DFT results

At the RPBE level, the (10-10) surface of R8 Ge (space group No. 148) (slab thickness 3.6 Å, H-passivated) (remark: doubtful: it includes the strain energy of another functional's geometry) shows a γ (relative to bulk and molecular H2) of 0.134 J/m².